crystal; case; method; remark; result
R-3m Cs2O(10-14) on Pnma BiCuS2(001); -; r2SCAN+rVV10 with HSE06 band edges; -; "barrier height for holes going from Cs₂O to BiCuS₂ 0.61 eV; barrier height for electrons going from BiCuS₂ to Cs₂O 1.67 eV"
PtTe/1L MoSe₂ contact; -; r2SCAN+rVV10 with HSE06 band edges; this method failed a lab check: a barrier's change between two contacts, against spectra; "barrier height ΦBn 1.014 eV; barrier height ΦBp 0.791 eV"
Pnma PtSi(101) on F-43m ZnSe(110); -; r2SCAN+rVV10 with HSE06 band edges; this method failed a lab check: a barrier's change between two metals on one substrate; "barrier height ΦBn 1.23 eV; barrier height ΦBp 1.11 eV"
Te occupying the Si site at the SiO₂/Si(111) boundary, abrupt model; 1.95×10¹⁴ per cm²; r2SCAN; "another sort of site lies lower; energies inside the oxide are probably several eV too high; a lone dopant may differ; an idealized interface; this method failed its lab check"; "substitutional impurity energy in the bulk of the silicon, referenced to the principal interfacial site 0.55 eV; relative energy ΔE (Si site, Si atomic layer 6, main interface site = 0) 0.46 eV; energy for Si-site substitution in the third atomic layer of Si with respect to the main interfacial site 0.44 eV; E(Si site, 2nd atomic layer of Si) − E(main interface site) 0.13 eV; energy difference ΔE for Si-site substitution in the first Si atomic layer, measured from the main interface site 0.00 eV; ΔE_site (O-substitutional, at interface, main interface site = 0) -1.50 eV"
crystalline HfNbN2 on amorphous ZrO2 with 2 O/nm² between them; -; r2SCAN; a learned potential made the glass; "vacuum WF of the gate electrode with the dielectric removed 4.887 eV; work of separation W_sep without relaxation 4.575 J/m²"
crystalline HfWN2 on amorphous ZrO2; -; r2SCAN; "a learned potential made the glass; this method failed its lab check"; EWF 4.290 eV
Mo₃Os/F-terminated diamond (110) Schottky contact; -; r2SCAN; -; interfacial energy per unit area (γ_int) -1.34 J/m²
Te-on-As substitutional defect at the interface of Al₀.₅Ga₀.₅As on (001)-oriented GaAs; 1.56×10¹⁴ per cm²; r2SCAN; -; "energy at the As site in bulk GaAs relative to the main interface site -0.01 eV; E(As site, 7th GaAs atomic layer) − E(main interface site) -0.01 eV; E_rel (replacing As, GaAs atomic layer 3, ref. main interface site) 0.00 eV; total energy with the impurity replacing As in the first atomic layer of GaAs minus that with it at the main interface site 0.01 eV; energy difference ΔE (As site in the 2nd Al₀.₅Ga₀.₅As atomic plane minus main interfacial site) 0.03 eV; energy at the As site in bulk Al₀.₅Ga₀.₅As relative to the main interface site 0.00 eV"